## TaRuRhZn (F-43m)
r2SCAN results
average Bader volume per Ta atom: 12.6 Å^3
average Bader volume per Ru atom: 17.1 Å^3
average Bader volume per Rh atom: 17.1 Å^3
average Bader volume per Zn atom: 11.0 Å^3

## Ti2Ta2Co (I4/mmm)
r2SCAN results
average Bader volume per Ti atom: 11.0 Å^3
average Bader volume per Ta atom: 19.8 Å^3
average Bader volume per Co atom: 18.2 Å^3

## RbSrIrCl6 (P312)
r2SCAN+rVV10 results
average Bader volume per Rb atom: 28.6 Å^3
average Bader volume per Sr atom: 19.1 Å^3
average Bader volume per Ir atom: 15.0 Å^3
average Bader volume per Cl atom: 33.1 Å^3

## Cs4U3NpS12 (Im-3m)
r2SCAN+rVV10 results
average Bader volume per Cs atom: 34.5 Å^3
average Bader volume per U atom: 18.1 Å^3
average Bader volume per Np atom: 19.1 Å^3
average Bader volume per S atom: 29.9 Å^3

## V3Rh5 (Cmmm)
r2SCAN results
average Bader volume per V atom: 9.5 Å^3
average Bader volume per Rh atom: 15.9 Å^3

## CaLa2Sc2In5 (P4/mbm)
r2SCAN results
average Bader volume per Ca atom: 15.2 Å^3
average Bader volume per La atom: 27.9 Å^3
average Bader volume per Sc atom: 14.1 Å^3
average Bader volume per In atom: 34.3 Å^3

## Hf6MnTe2 (P-62m)
r2SCAN results
average Bader volume per Hf atom: 18.0 Å^3
average Bader volume per Mn atom: 20.2 Å^3
average Bader volume per Te atom: 28.9 Å^3

## Sc4NiRh (C2/c)
r2SCAN results
average Bader volume per Sc atom: 13.9 Å^3
average Bader volume per Ni atom: 26.1 Å^3
average Bader volume per Rh atom: 37.5 Å^3

## Ba3Sr9Al4O16F4 (P422)
r2SCAN results
average Bader volume per Ba atom: 22.6 Å^3
average Bader volume per Sr atom: 15.7 Å^3
average Bader volume per Al atom: 3.6 Å^3
average Bader volume per O atom: 15.8 Å^3
average Bader volume per F atom: 12.8 Å^3

## KUTiTe5 (Pmma)
r2SCAN+rVV10 results
average Bader volume per K atom: 23.8 Å^3
average Bader volume per U atom: 21.8 Å^3
average Bader volume per Ti atom: 10.9 Å^3
average Bader volume per Te atom: 40.2 Å^3

## SrNi5B2 (Immm)
r2SCAN results
average Bader volume per Sr atom: 15.7 Å^3
average Bader volume per Ni atom: 12.1 Å^3
average Bader volume per B atom: 8.9 Å^3

## La4AgIn (P4/mmm)
r2SCAN results
average Bader volume per La atom: 31.5 Å^3
average Bader volume per Ag atom: 33.2 Å^3
average Bader volume per In atom: 37.2 Å^3

## CaY3Te4 (Cmmm)
r2SCAN+rVV10 results
average Bader volume per Ca atom: 14.2 Å^3
average Bader volume per Y atom: 17.4 Å^3
average Bader volume per Te atom: 42.2 Å^3

## MgZrPd4Zn2 (P4/mmm)
r2SCAN results
average Bader volume per Mg atom: 5.4 Å^3
average Bader volume per Zr atom: 12.7 Å^3
average Bader volume per Pd atom: 20.0 Å^3
average Bader volume per Zn atom: 13.0 Å^3

## NaCaScBr6 (P-31c)
r2SCAN+rVV10 results
average Bader volume per Na atom: 9.9 Å^3
average Bader volume per Ca atom: 13.6 Å^3
average Bader volume per Sc atom: 10.3 Å^3
average Bader volume per Br atom: 39.5 Å^3

## AuCr3O8 (C2/m)
r2SCAN+U results
average Bader volume per Au atom: 27.4 Å^3
average Bader volume per Cr atom: 7.4 Å^3
average Bader volume per O atom: 15.3 Å^3

## ZrRuSi (Pnma)
r2SCAN results
average Bader volume per Zr atom: 13.6 Å^3
average Bader volume per Ru atom: 19.6 Å^3
average Bader volume per Si atom: 15.2 Å^3

## CoNi (Pmma)
r2SCAN results
average Bader volume per Co atom: 10.4 Å^3
average Bader volume per Ni atom: 10.8 Å^3

## SrRh2Ir (R-3m)
r2SCAN results
average Bader volume per Sr atom: 16.7 Å^3
average Bader volume per Rh atom: 18.8 Å^3
average Bader volume per Ir atom: 19.9 Å^3

## GaH2P3O10·2H2O (P2/c)
r2SCAN+rVV10 results
average Bader volume per Ga atom: 6.5 Å^3
average Bader volume per H atom: 1.8 Å^3
average Bader volume per P atom: 2.8 Å^3
average Bader volume per O atom: 16.3 Å^3

## Ba3Mn2TiO9 (P63/mmc)
r2SCAN+U results
average Bader volume per Ba atom: 20.7 Å^3
average Bader volume per Mn atom: 6.7 Å^3
average Bader volume per Ti atom: 6.9 Å^3
average Bader volume per O atom: 12.0 Å^3

## SrZn2Al5 (Immm)
r2SCAN results
average Bader volume per Sr atom: 19.2 Å^3
average Bader volume per Zn atom: 24.4 Å^3
average Bader volume per Al atom: 16.9 Å^3

## BaAg3Sn2 (C2/m)
r2SCAN results
average Bader volume per Ba atom: 29.6 Å^3
average Bader volume per Ag atom: 22.2 Å^3
average Bader volume per Sn atom: 29.7 Å^3

## Th4Pt3Au (Imm2)
r2SCAN results
average Bader volume per Th atom: 22.5 Å^3
average Bader volume per Pt atom: 27.7 Å^3
average Bader volume per Au atom: 28.1 Å^3

## Sc4Ag3Zn (P4/mmm)
r2SCAN results
average Bader volume per Sc atom: 12.2 Å^3
average Bader volume per Ag atom: 27.6 Å^3
average Bader volume per Zn atom: 24.8 Å^3

## C5H6N2O2S (P-1)
r2SCAN+rVV10 results
average Bader volume per C atom: 10.3 Å^3
average Bader volume per H atom: 5.0 Å^3
average Bader volume per O atom: 17.7 Å^3
average Bader volume per N atom: 15.9 Å^3
average Bader volume per S atom: 5.5 Å^3

## NaDy(SO4)2·H2O (P3121)
r2SCAN results
average Bader volume per Na atom: 8.6 Å^3
average Bader volume per Dy atom: 12.7 Å^3
average Bader volume per H atom: 2.2 Å^3
average Bader volume per S atom: 3.4 Å^3
average Bader volume per O atom: 15.1 Å^3

## NiSbO4 (I41md)
r2SCAN+U results
average Bader volume per Ni atom: 7.7 Å^3
average Bader volume per Sb atom: 8.9 Å^3
average Bader volume per O atom: 11.8 Å^3

## La3Ga4Si2 (C2/m)
r2SCAN results
average Bader volume per La atom: 23.8 Å^3
average Bader volume per Ga atom: 21.7 Å^3
average Bader volume per Si atom: 24.0 Å^3

## Sn6NbOF15 (Cc)
r2SCAN results
average Bader volume per Sn atom: 24.6 Å^3
average Bader volume per Nb atom: 8.9 Å^3
average Bader volume per O atom: 16.4 Å^3
average Bader volume per F atom: 15.5 Å^3

## ZrAgB (Cmcm)
r2SCAN results
average Bader volume per Zr atom: 13.3 Å^3
average Bader volume per Ag atom: 19.0 Å^3
average Bader volume per B atom: 11.0 Å^3

## La2BiCuSe5 (Cmc21)
r2SCAN+rVV10 results
average Bader volume per La atom: 21.7 Å^3
average Bader volume per Bi atom: 23.2 Å^3
average Bader volume per Cu atom: 14.5 Å^3
average Bader volume per Se atom: 29.1 Å^3